a shorted capacitor of polar (Pca21) Hf0.5Zr0.5O2 (001) between Ti-ended TiN(111) electrodes, 8 cation planes thick, ordered alloy, rock-salt TiN strained to fit the film, abrupt single-domain model, polarization counted from cubic fluorite, with Ta in place of all the outermost cations and 1/2 O added for each outermost cation at its top interface, polarized toward the top interface / r²SCAN+rVV10 (remark: not checked against measurements) / out-of-plane zero-field polarization of the structure in the film's middle (counted from cubic fluorite): 56.4 μC/cm² / electric displacement field in the film's middle: 57.0 μC/cm² / out-of-plane strain in the film's middle (relative to the bulk at the same in-plane lattice): -0.2 % / mean out-of-plane polar cation-anion offset in the bulk: 0.29 Å